Simulation summary

α-cristobalite SiO2(101) with 4.9 single silanols per nm², reaction O-SiHCl2* + H2O → O-SiCl2(OH)* + H2 (co-reactant's ligand exchange; following O-H* + SiHCl3 → O-SiHCl2* + HCl; the grafted Si is bonded to one O of the surface), 1.63 nm² cell
functional: transition-state theory on rev-vdW-DF2//r²SCAN+rVV10
remark: r2SCAN+rVV10 missed its lab check on barriers
log_10 k(300 °C) for barrier crossing by the adsorbed reactant (k in s⁻¹): 1.0
log_10 k(400 °C) for barrier crossing by the adsorbed reactant (k in s⁻¹): 2.4